Simulation summary

- Ca₂GeS₄ (No. 11), +2.4% strain along [001], no Poisson relaxation: vdW-DF-cx theoretical smallest valence-to-conduction band gap at the same k-point 2.185 eV